{"formula": "MgCdHg₂Se₄", "sg": "#121", "case": "+1% biaxial strain in the (110) plane", "xc": "SevenNet-0 (machine-learned potential)", "energy relative to the unstrained structure [meV per atom]": 1.158, "mean biaxial stress (tension positive) [GPa]": 0.626}
{"formula": "RbLi₂BrCl₂", "sg": "#71", "case": "+0.8% uniaxial strain along [010]", "xc": "GGA-PBEsol", "mean atomic volume [Å^3/atom]": 24}
{"formula": "Hf₅Zn₃", "sg": "#123", "xc": "OFR2", "density of states within about 0.2 eV of the Fermi energy [states/eV per atom]": 0.628}
{"formula": "TiNbMo3Al3", "sg": "Pmm2", "xc": "BLYP", "density of states within about 0.2 eV of the Fermi energy [states/eV per atom]": 0.704}
{"formula": "monoclinic Cu2SiS3", "sg": "Cc", "xc": "HSE", "mean atomic volume [Å^3/atom]": 18}
{"formula": "Zr₈W", "sg": "#139", "case": "-1% biaxial strain in the (001) plane", "xc": "HSE", "density of states within about 0.2 eV of the Fermi energy [states/eV per atom]": 1.316}
{"formula": "Cr₂TaMoC₄", "sg": "#8", "xc": "r²SCAN", "mean atomic volume [Å^3/atom]": 10}
{"formula": "Mg3BN3", "sg": "P4/mmm", "xc": "PET-OMat-S (machine-learned potential)", "lowest Γ-point phonon frequency excluding acoustic modes (imaginary reported as negative) [1/cm]": 147.2}
{"formula": "Al₈N₂P₄SbAs", "sg": "#38", "case": "-0.75% uniaxial strain along [001]", "xc": "GGA-PBEsol", "mean atomic volume [Å^3/atom]": 18}
{"formula": "La2HfSn2", "sg": "Immm", "xc": "HSE", "mean atomic volume [Å^3/atom]": 30}
{"formula": "AlB₄As₅", "sg": "#44", "xc": "r²SCAN", "formation energy from the elements [eV/atom]": -0.1}
{"formula": "Ti₄NbW₃Cu₄", "sg": "#2", "xc": "r²SCAN", "formation energy from the elements [eV/atom]": -0.1}